SiF3-CH2F dissolved in water, bond at the dash intact, prior to any attack; B3LYP-D4/C-PCM; d(Si–C) for the bond to the leaving group 1.857 angstrom
amorphous In-Ga oxide (In:Ga = 1:5), Ga atom (bonded to 4 O; 3.67 Å from the defect) at an O vacancy (charge 0; the missing O was bonded to 1 In and 2 Ga; nearest metals In at 1.4 Å, Ga at 1.5 Å, Ga at 2.5 Å, In at 3.4 Å and Ga at 3.6 Å); HSE06 on r2SCAN geometries (remark: such values missed their lab check; a learned potential made the glass); ⁷¹Ga C_Q -18.3 MHz
amorphous Ga-Zn oxide (Ga:Zn = 1:2), O atom (bonded to 2 Ga and 1 Zn; 3.80 Å from the defect) at interstitial H (charge -1; as a hydroxyl; nearest metals Zn at 2.4 Å, Zn at 2.6 Å, Zn at 2.6 Å, Zn at 2.6 Å and Zn at 2.7 Å); LAK on r2SCAN geometries (remark: such values missed their lab check; a learned potential made the glass; metals trap two of the electrons, and in HSE06 such forms are almost never as stable as charge +1; includes a lasting rearrangement of the glass); ¹⁷O quadrupole coupling C_Q (eQV_zz/h) 4.29 MHz
iridium in Fm-3m, decohesion at a (111) layer of zinc atoms substituting for iridium, 1 Zn per 4 primitive in-plane unit cells (planar density 3.91 × 10¹⁴ cm⁻²), electrically neutral cell, fracture plane between layers initially 2.22 Å apart; r2SCAN+rVV10 on r2SCAN geometries (remark: the same calculation in r2SCAN missed its lab check); segregation energy per Zn atom from the bulk to the relaxed fracture surface (negative for an embrittler) -0.32 eV; relative change in relaxed cleavage energy compared with the pristine crystal -3.4 %
the reaction H2O2* → OOH* + H* on Mo(110) precovered with 3.6 PF3 per nm², 1.12 nm² cell; r2SCAN+rVV10//rev-vdW-DF2 (remark: the same calculation in rev-vdW-DF2 missed its lab check on clean surfaces' barriers; only an estimate, as no saddle converged; a reactant or product has no intact minimum; the clean surface's value is doubtful); ΔETS relative to the clean surface (gas-phase reference for both) -0.15 eV
a-InGaZnO (In:Ga:Zn = 10:1:1), O atom (bonded to 3 In; 3.23 Å from the defect) at an O vacancy with one H 2.3 Å away (charge -1; as H on metal; the missing O was bonded to 3 In; the metals nearest to the vacant site are In at 1.5 Å, In at 1.9 Å, In at 2.3 Å, In at 3.1 Å and In at 3.5 Å); HSE06 on r2SCAN geometries (remark: such values missed their lab check; a learned potential made the glass; it may ionize in a larger cell; metals trap two of the electrons, and in HSE06 such forms are almost never as stable as charge +1); ¹⁷O quadrupole coupling C_Q (eQV_zz/h) 4.66 MHz
clean a-InGaZnO4 slab, surface Ga atom (bonded to 3 O, and to N of the adsorbate; 2.6 Å below the adsorbate-free surface's top heavy atom) beside the adsorbed product of the step Hf(NMe2)3* → Hf(NMe2)2* + NMe2* (earlier: Hf(NMe2)4 dissociates at its bond to NMe2), θ = 0.86 nm⁻²; r2SCAN ΔSCF on r2SCAN+rVV10 geometries (remark: its lab check passed, but had no case like this; one small patch, and a learned potential made the glass; its calibration, in a metal, may not carry over; the product may have lower forms); Ga 2p3/2 core-level binding energy (CLBE, from the surface's pre-adsorption vacuum level, aligned to one measured peak) 1123.25 eV
amorphous Ga-Zn-O with Ga:Zn = 1:1, O atom (bonded to 2 Ga and 1 Zn; 2.92 Å from the defect) at an O vacancy holding one H (charge -1; as H on metal; the missing O was bonded to 2 Ga and 1 Zn; nearest metals Ga at 1.2 Å, Ga at 1.7 Å, Zn at 2.7 Å, Ga at 3.5 Å and Zn at 3.6 Å); HSE06 on r2SCAN geometries (remark: such values missed their lab check; a learned potential made the glass; metals trap two of the electrons); ¹⁷O quadrupole coupling C_Q (eQV_zz/h) 4.82 MHz